Calculations on V2N [I41/amd] with PBE yield a density of electronic states g(E) within roughly 0.2 eV on either side of the Fermi level of 0.884 states/eV per atom.
With PBE+D3(BJ), we obtain for WTiSe2Te2 [P-6m2] a cell volume per atom of 22.4 Å³/atom.
With PBEsol, we obtain for Ta6CN2 [P312] a cell volume per atom of 13.3 Å³/atom.
Calculations on InAs (+1% uniaxial strain along [111]) with r2SCAN yield a lowest zone-center optical phonon frequency (negative if imaginary) of 206.8 cm-1.
Calculations on cubic SrF2 (+1% biaxial strain in the (110) plane, other dimensions held) with PBE yield a strain energy per atom of 1.547 meV per atom and an average in-plane stress (tensile positive) of 1.453 GPa.
Calculations on Sn5Si3 [P3m1] (+0.75% biaxial strain in the (0001) plane) with PBEsol yield a density of electronic states g(E) within roughly 0.2 eV on either side of the Fermi level of 0.150 states/eV per atom, a strain energy per atom of 0.875 meV per atom and an average in-plane stress (tensile positive) of 0.712 GPa.
With r2SCAN, we obtain for Ge2CO6 [C2] an incompressibility of 81 GPa.
Calculations on MgHfO3 [P4mm] with mBJ yield a calculated E_g^dir of 5.085 eV.